transition-state theory on r²SCAN+rVV10 run on a-SiO2 (4.1 OH/nm²), reaction Ru(PhEt)(Et-chd) → Ru(PhEt)* + Et-chd (Ru(PhEt)(Et-chd) = (1-ethyl-1,4-cyclohexadiene)(ethylbenzene)ruthenium) at a full inhibitor layer of (dimethylamino)trimethylsilane (bound by SiMe3(NMe2) + H* → SiC3H9* + C2H7N; 2.8 per nm²), less one molecule per cell,, supercell area 1.45 nm², p_gas = 10 Pa (remark: not checked against measurements; a spectator ligand has slipped on or left its metal; from a constrained structure, not a true saddle; one patch of a glass that a learned potential made; the constraint may raise the top; the slab has a lower form; the top is only rough; with estimated vibrations) finished: log10 of the net turnover frequency in s⁻¹ at 150 °C, neglecting competing reactions = -31.2, log10 of the net turnover frequency in s⁻¹ at 250 °C, neglecting competing reactions = -25.7, log10 of the net turnover frequency in s⁻¹ at 350 °C, neglecting competing reactions = -21.9
transition-state theory on rev-vdW-DF2//r²SCAN+rVV10 run on bare ruthenium(0001), reaction [CH2O3S]H* + RuO4 → [CH2O3S]ORuO2(OH)* at a full inhibitor layer of methanesulfonic acid (bound by MeSO3H → CH3SO3* + ½ H2; 5.7 per nm²), supercell area 1.57 nm², p_gas = 10 Pa (remark: not checked against measurements; each molecule is taken to wait as the bound ion; the adsorbed precursor is ionized, so this holds only at about one per cell; with estimated vibrations) finished: log10 of the net turnover frequency in s⁻¹ at 150 °C, neglecting competing reactions = -5.7, log10 of the net turnover frequency in s⁻¹ at 250 °C, neglecting competing reactions = -2.5, log10 of the net turnover frequency in s⁻¹ at 350 °C, neglecting competing reactions = -1.2
transition-state theory on r²SCAN+rVV10 run on bare tungsten(110), reaction MoO2Cl2 → MoOCl2* + O* at a full inhibitor layer of acetic acid (bound by AcOH → C2H3O2* + ½ H2; 7.4 per nm²), supercell area 1.48 nm², p_gas = 10 Pa (remark: not checked against measurements; from a constrained structure, not a true saddle; the adsorbed precursor is ionized, so this holds only at about one per cell; the inhibitors move aside, over an unknown barrier; the product can fall back, so it assumes a further step that takes 1 s; the top may be a constrained point on the way into the layer; with estimated vibrations) finished: log10 of the net turnover frequency in s⁻¹ at 250 °C, neglecting competing reactions = -20.1, log10 of the net turnover frequency in s⁻¹ at 400 °C, neglecting competing reactions = -18.8, log10 of the net turnover frequency in s⁻¹ at 550 °C, neglecting competing reactions = -17.9
transition-state theory on rev-vdW-DF2//r²SCAN+rVV10 run on amorphous Si3N4 with 4.3 NH2 and 4.3 NH per nm², carrying the product of Mo(CO)6 → Mo(CO)5* + CO, reaction Mo(CO)5* + H2 → Mo(CO)5(H2) (which leaves the surface), supercell area 1.16 nm², p_gas = 10 Pa (remark: not checked against measurements; its edge-sharing tetrahedra may be unusually reactive; one patch of a glass that a learned potential made; the slab has a lower form) finished: log10 of the net turnover frequency in s⁻¹ at 150 °C, neglecting competing reactions = -7.8, log10 of the net turnover frequency in s⁻¹ at 250 °C, neglecting competing reactions = -5.6, log10 of the net turnover frequency in s⁻¹ at 350 °C, neglecting competing reactions = -4.0, log10 of the net turnover frequency in s⁻¹ at 450 °C, neglecting competing reactions = -2.9
transition-state theory on optB88-vdW//r²SCAN+rVV10 run on bare Cu(111), reaction C4H10O3P* + H2O → BuPO3H2 + OH* at a full inhibitor layer of butylphosphonic acid (bound by BuPO3H2 → PC4H10O3* + ½ H2; 5.4 per nm²), 1.48 nm² cell, gas at 10 Pa (remark: r2SCAN+rVV10 missed its lab check on layers' densities and losses; includes a rearrangement of the surface; other bonds change too) finished: log10 of the net turnover frequency in s⁻¹ at 150 °C, neglecting competing reactions = -13.3, log10 of the net turnover frequency in s⁻¹ at 250 °C, neglecting competing reactions = -9.0, log10 of the net turnover frequency in s⁻¹ at 350 °C, neglecting competing reactions = -6.1, log10 of the net turnover frequency in s⁻¹ at 450 °C, neglecting competing reactions = -4.3
transition-state theory on optB88-vdW//r²SCAN+rVV10 run on bare Mo(110), reaction Mo(NtBu)2(NMe2)2 → Mo(NtBu)2(NMe2)* + NMe2* (Mo(NtBu)2(NMe2)2 = bis(tert-butylimido)bis(dimethylamido)molybdenum) at a full inhibitor layer of acetylacetone (enol) (bound by Hacac → C5H7O2* + ½ H2; 3.3 per nm²), 1.54 nm² cell, gas at 10 Pa (remark: not checked against measurements; from a constrained structure, not a true saddle; the final products' energy is unknown; with estimated vibrations) finished: log10 of the net turnover frequency in s⁻¹ at 150 °C, neglecting competing reactions = -62.6, log10 of the net turnover frequency in s⁻¹ at 250 °C, neglecting competing reactions = -52.1, log10 of the net turnover frequency in s⁻¹ at 350 °C, neglecting competing reactions = -44.9
transition-state theory on r²SCAN+rVV10 run on a-Al2O3 (7.2 OH/nm²), reaction O-[C3H9Si]* + MoOF4 → O-MoOF3* + [C3H9Si]F at a full inhibitor layer of (dimethylamino)trimethylsilane (bound by SiMe3(NMe2) + H* → SiC3H9* + C2H7N; 2.7 per nm²), supercell area 1.11 nm², p_gas = 10 Pa (remark: not checked against measurements; an unconfirmed saddle; one patch of a glass that a learned potential made; the slab has a lower form; with estimated vibrations) finished: log10 of the net turnover frequency in s⁻¹ at 250 °C, neglecting competing reactions = -3.0, log10 of the net turnover frequency in s⁻¹ at 400 °C, neglecting competing reactions = -2.6, log10 of the net turnover frequency in s⁻¹ at 550 °C, neglecting competing reactions = -2.3
transition-state theory on ωB97M-V//r²SCAN+rVV10 run on a-HfO2 (6.7 OH/nm²), reaction [C6H5S]* + HfCp(NMe2)3 → NMe2* + [C6H5S]Hf(C5H5)(NMe2)2 (HfCp(NMe2)3 = (cyclopentadienyl)tris(dimethylamido)hafnium) at a full inhibitor layer of benzenethiol (bound by PhSH + OH* → C6H5S* + H2O; 4.2 per nm²), supercell area 1.19 nm², p_gas = 10 Pa (remark: not checked against measurements; a higher saddle may lie on the way; from a constrained structure, not a true saddle; one patch of a glass that a learned potential made; with estimated vibrations) finished: log10 of the net turnover frequency in s⁻¹ at 150 °C, neglecting competing reactions = -33.1, log10 of the net turnover frequency in s⁻¹ at 250 °C, neglecting competing reactions = -28.2, log10 of the net turnover frequency in s⁻¹ at 350 °C, neglecting competing reactions = -24.8